First-principles data

transition-state theory on rev-vdW-DF2//r2SCAN+rVV10 gives the reaction O-H* + HfCl4 → O-HfCl3* + HCl at a full inhibitor layer of 1,3-dimethylimidazol-2-ylidene (bound by IMe + H* → C5H9N2*; 0.8 per nm²) on a-HfO₂ with a surface OH coverage of 6.7 per nm² (lateral cell area 1.19 nm², under 10 Pa of gas) (remark: not checked against measurements; from a constrained structure, not a true saddle; one patch of a glass that a learned potential made; the products lie above the transition state; with estimated vibrations) a log10 of the net rate per site in s⁻¹ at 150 °C, for this reaction in the absence of competing ones of -3.5, a log10 of the net rate per site in s⁻¹ at 250 °C, for this reaction in the absence of competing ones of 0.0 and a log10 of the net rate per site in s⁻¹ at 350 °C, for this reaction in the absence of competing ones of 2.3.